DFT results

| formula | system | functional | remark | result |
|---|---|---|---|---|
| OH-terminated 4H-SiC(0001) (one OH per surface Si atom) | tetrakis(tert-butoxo)hafnium adsorbed, 1.80 nm² supercell, gas pressure 10 Pa | transition-state theory on rev-vdW-DF2//r2SCAN+rVV10 | not checked against measurements; on the hexagonally stacked one of this polytype's two terraces | common logarithm of the fraction of sites occupied by the intact molecule at equilibrium at 250 °C, disregarding reactions -9.5 |
| bare Cu(111) | reaction Rh(acac)3 → Rh(acac)2* + acac* (Rh(acac)3 = tris(acetylacetonato)rhodium), 1.48 nm² cell | optB88-vdW//r2SCAN+rVV10 | r2SCAN+rVV10 missed its lab check on barriers; a lower, reacted state exists | activation barrier relative to the adsorbed state 1.01 eV |